DFT results

With r²SCAN+rVV10, we obtain for NH₃ on the pristine SrO-terminated (001) surface of tetragonal SrTiO₃ (coverage 0.83 per nm², intact) (remark: the real surface's reconstruction is left out) a shortest bond from adsorbate N to surface Sr of 2.71 Å, a shortest hydrogen bond (N-H···O, from the adsorbate's H to the acceptor) of 1.95 Å and a largest change in N-H bond length on adsorption of 0.018 Å.